Simulation summary

We ran PBEsol on r2SCAN+rVV10 geometries on a shorted capacitor of wurtzite AlN (0001) between Ti-ended TiB2(0001) electrodes (8 cation planes thick, AlB2-type TiB2 strained to fit the film, abrupt single-domain model) (remark: the same calculation in r2SCAN+rVV10 missed its lab check; includes any change in the interface's bonding) and found that its Φn(P away from electrode) − Φn(P toward electrode) is -1.87 eV.
We ran transition-state theory on r2SCAN+rVV10 on the reaction MoOF4 → MoOF3* + F* at a full inhibitor layer of acetic acid (bound by AcOH + OH* → C2H3O2* + H2O; 5.4 per nm²) on amorphous Al2O3 with 7.2 OH per nm² (1.11 nm² cell, gas at 10 Pa) (remark: not checked against measurements; an unconfirmed saddle; one patch of a glass that a learned potential made; the reference layer relaxed to a lower form; the slab has a lower form; with estimated vibrations) and found that its log10 of the attempt frequency for reaction from the adsorbed state in s⁻¹ at 400 °C is 13.2.
We ran harmonic transition-state theory on RPBE//rev-vdW-DF2 on Ti(NH3)I4* dissociation to Ti(NH2)I4* + H* on the TiN(100) surface exposing both N and Ti and found that its log10(k1/s⁻¹), forward step, T = 200 °C is -3.7, its log10(k1/s⁻¹), forward step, T = 300 °C is -1.0, its log10(k1/s⁻¹), forward step, T = 400 °C is 0.9 and its log₁₀(k_−1/s⁻¹), reverse step, per site with θ = 1 for each reacting adsorbate, T = 300 °C is 4.6.
When F_O in amorphous In-Zn oxide (In:Zn = 1:3) (Fermi level at the conduction band minimum, against ½F2 and ½O2) is calculated with HSE06 (relaxed in HSE06) (remark: a learned potential made the glass; not checked against measurements; the sites that gave a value needn't be typical; some sites trap no further electrons; some of its traps are shallow in r2SCAN, and may ionise in a larger cell), the standard deviation of the defect formation energy across sites (q = -1) is 0.80 eV.